| crystal | symmetry | method | result |
|---|---|---|---|
| U<sub>3</sub>Pt<sub>2</sub>Si<sub>4</sub> | P-62m | r2SCAN meta-GGA | ΔH<sub>f</sub> -0.8 eV/atom |
| KLa2Zn3Sn3 | P-6m2 | r2SCAN meta-GGA | volume per atom 28 A^3/atom |
| NdO(OH) | P2<sub>1</sub> | r²SCAN+rVV10 | ΔH<sub>f</sub> -2.8 eV/atom |
| CrV<sub>2</sub>O<sub>7</sub> | C2 | r²SCAN+U | theoretical minimum vertical gap between the valence and conduction bands 0.37 eV |
| WMoO<sub>6</sub> | P-1 | r²SCAN+U | magnetic moment per atom 0.0 μB/atom |
| CsCoO<sub>3</sub> | P6<sub>3</sub>/mmc | r²SCAN+U | theoretical band gap 0.0 eV |
| Na2S2O6 | Pnnm | DFT (PBE) | theoretical density 2.31 g/cc; signed distance to the hull of all other phases (positive above) 21 meV per atom; cohesive energy of the solid 4.27 eV/atom |
| MgMn<sub>2</sub>Ni<sub>6</sub> | Fmmm | r²SCAN+rVV10 | volume per atom 12 A^3/atom |
| Cs<sub>2</sub>Tl<sub>4</sub>Se<sub>3</sub> | P-1 | r²SCAN+rVV10 | volume per atom 35 A^3/atom |
| K3TcO2(CN)4 | P-1 | r2SCAN meta-GGA | theoretical band gap 2.6 eV |
| LuOI | P4/nmm | G0W0 with spin-orbit coupling | theoretical band gap 5.0 eV |
| Ag<sub>2</sub>Fe<sub>3</sub>O<sub>2</sub>F<sub>7</sub> | P4/mmm | r²SCAN+U | ΔH<sub>f</sub> -2.0 eV/atom |